Calculated properties

Calculations on a (100)-oriented surface of Sc2S (P4/nmm, No. 129) (terminated by half a layer of Sc2S over Sc2S) with r2SCAN yield an E_surf of 1.29 J m-2.

With r2SCAN, we obtain for a (001)-oriented surface of yavapaiite-type SrGe(PO4)2 (C2/m, No. 12) (terminated by half a layer of Sr over O) an E_surf of 0.93 J m-2.

With r2SCAN, we obtain for a (0001)-oriented surface of Pt2B (P63/mmc, No. 194) (terminated by Pt over B) an E_surf of 1.60 J m-2.

With r2SCAN, we obtain for a (001)-oriented surface of rossite CaV2O6·4H2O (terminated by H over H and O) an E_surf of 0.34 J m-2.